DFT results

| formula | case | theory | remark | energy of the transition state with respect to the separated reactants [eV] | reaction barrier from the adsorbed state [eV] | ΔETS, inhibited minus uninhibited surface, each at its best site [eV] |
|---|---|---|---|---|---|---|
| Cu(111) (clean surface) | reaction Ta(NtBu)(NMe2)3 → C10H26N4Ta* + H* (by C-H scission; Ta(NtBu)(NMe2)3 = (tert-butylimido)tris(dimethylamido)tantalum) at a full inhibitor layer of aniline (bound by aniline → C6H6N* + ½ H2; 5.4 per nm²), 1.48 nm² of surface per supercell | r2SCAN+rVV10 | not checked against measurements; a surface atom is drawn up, over an unknown barrier; from a constrained structure, not a true saddle | 2.68 | 3.38 | 3.69 |